Calculated properties

- tetragonal ZnSb<sub>2</sub>O<sub>6</sub> (100) with a tetragonal TiAl (110) overlayer: r2SCAN+rVV10 (remark: this method failed a lab check: work of separation) work of separation 3.90 J m-2
- cubic ZrB<sub>12</sub> (100) with a cubic Cu (100) overlayer, coincidence cell 3: r2SCAN+rVV10 work of separation 3.40 J m-2, shortest interatomic distance across the interface 2.11 angstrom, V<sub>CPD</sub> -0.364 eV
- Pm-3m KNiF3(110) on Pm-3m SrTiO3(110), fit 2: r2SCAN+rVV10 work of separation 2.38 J m-2, shortest interatomic distance across the interface 1.95 angstrom, dipole potential step across the interface 0.153 eV
- Fm-3m NaCl(110) on P-421m AgYTe2(100): r2SCAN+rVV10 work of separation 0.464 J m-2, shortest interatomic distance across the interface 2.61 angstrom, dipole potential step across the interface -1.45 eV
- orthorhombic Ca<sub>2</sub>SnO<sub>4</sub> (010) with a tetragonal ZrSiO<sub>4</sub> (110) overlayer, coincidence cell 2: r2SCAN+rVV10 work of separation 0.875 J m-2, shortest interatomic distance across the interface 2.01 angstrom, dipole potential step across the interface 2.00 eV
- hexagonal PdTe (10-10) with a cubic Pt (100) overlayer: r2SCAN+rVV10 work of separation 2.70 J m-2, shortest interatomic distance across the interface 2.53 angstrom, V<sub>CPD</sub> 0.848 eV
- cubic MgO (100) with a cubic TaN (100) overlayer: r2SCAN+rVV10 (remark: this method failed a lab check: work of separation) work of separation 0.686 J m-2
- tetragonal CsAgO (110) with a cubic KH (110) overlayer: r2SCAN+rVV10 work of separation 0.512 J m-2, shortest interatomic distance across the interface 2.71 angstrom, dipole potential step across the interface 0.311 eV